Simulation summary

According to MACE-MPA-0 (machine-learned potential), CrPtSb2 [No. 164] has an energy of formation of -0.21 eV per atom. At the DFT (PBEsol) level, rock-salt NbC [No. 225] (remark: doubtful: it includes the strain energy of another functional's geometry) shows an energy of formation of -0.63 eV per atom. In the lab, it shows a formation enthalpy of -139.8 kJ/mol (fcc, 298 K). At the DFT (PBE) level, LuZrPt3Au [Cm] shows an energy of formation of -0.94 eV per atom. According to DFT (r2SCAN), Ni8Nb3 [No. 12] (remark: doubtful: it includes the strain energy of another functional's geometry) has an energy of formation of -0.25 eV per atom. At the DFT (PBE) level, ordered BTa0.5Nb0.5O4 [No. 119] shows an energy of formation of -2.67 eV per atom. At the SevenNet-l3i5 (machine-learned potential) level, SrPbHfTiO6 [I-4] shows an energy of formation of -2.84 eV per atom. At the MACE-MPA-0 (machine-learned potential) level, PbSeO3 [No. 11] shows an energy of formation of -1.20 eV per atom. As measured, PbSeO3 (P21/m) has a formation enthalpy of -1.114 eV/atom (monoclinic, 298 K). According to DFT (PBE), NiTi3Si4 [No. 26] has an energy of formation of -0.58 eV per atom. At the PET-OMAD-S (machine-learned potential) level, a nanosheet of ordered Hf0.5Zr0.5SeTe [No. 6] (layer number N = 1) (remark: doubtful: it includes the strain energy of another functional's geometry) shows an energy of formation of -1.07 eV per atom. At the DFT (r2SCAN) level, VLi6Br8 [No. 225] shows an energy of formation of -1.76 eV per atom. According to SevenNet-0+D3(BJ) (machine-learned potential), Bi2Sb2SeTe5 [C2/m] has an energy of formation of -0.23 eV per atom. According to PET-OMAD-S (machine-learned potential), MoOs [P-6m2] has an energy of formation of 0.07 eV per atom.